Simulation summary

freestanding Hf₀.₅Zr₀.₅O₂ membrane with (100) faces and 4 cation layers, derived from the polar oIII polymorph (Pca2_1), polar c axis, layer-by-layer Hf/Zr ordering, 2 adsorbed H₂O per face per 26 Å² surface unit cell / HSE06 on r2SCAN+rVV10 geometries (remark: this method missed its lab check; sensitive to the arrangement of H; the k-mesh can miss a band edge) / IP (bulk VBM, P⁺ surface): 6.81 eV / bulk-referenced IP on the negative side of the polarization: 7.11 eV
isolated slab with 4 metal-atom layers built from bulk non-polar Pbcn HfO₂ in the (100) orientation, indices in the a, b, c = 4.9, 5.7, 5.2 Å setting, adsorbate-free / r2SCAN+rVV10 (remark: the same calculation in HSE06 missed its lab check; the k-mesh can miss a band edge) / depth of the bulk valence band maximum below the average of the two surface vacuum levels: 8.16 eV
freestanding ZrO₂ membrane with (111) faces and 5 cation layers, derived from the polar oIII polymorph (Pca2_1), polar axis [001], replacements of 3 O by 2 N, 1 per side per 46 Å² cell / one-shot HSE06 on r2SCAN+rVV10 orbitals and geometries (remark: this method missed its lab check; it may have no barrier to the lower form; only metastable; the k-mesh can miss a band edge) / IP (bulk VBM, P⁺ surface): 7.94 eV / bulk-referenced IP on the negative side of the polarization: 7.78 eV